Computed values

Calculations on a Si vacancy with added 4 H near the interface of pseudomorphic Si0.5Ge0.5 on Si(001) (at a depth of 3.4 Å in the Si from interface 1) with HSE06 hybrid DFT (remark: one site in one model; not checked against measurements) yield a binding energy (positive if bound) relative to 4 free H atoms (charge 0 before and after) of 12.08 eV, a binding energy (positive if bound) relative to 4 free H atoms (Fermi level at the VBM of Si0.5Ge0.5) of 12.08 eV, a binding energy (positive if bound) relative to 4 free H atoms (Fermi level at mid-gap of Si0.5Ge0.5) of 11.91 eV and a binding energy (positive if bound) relative to 4 free H atoms (Fermi level at the CBM of Si0.5Ge0.5) of 11.18 eV.
With HSE06 hybrid DFT, we obtain for a Si vacancy with added 4 H near the interface of SiO2 on the polar faces of 4H-SiC (d = 0.7 Å into 4H-SiC, interface 1: SiO2/Si-face 4H-SiC(0001)) (remark: one site in one model; the defect moves or rebonds away from this site; includes a wider rearrangement of the stack; a broken-symmetry spin state; its depth differs with its charge; not checked against measurements) a binding energy (positive if bound) relative to 4 free H atoms (charge +2 before and after) of 9.65 eV.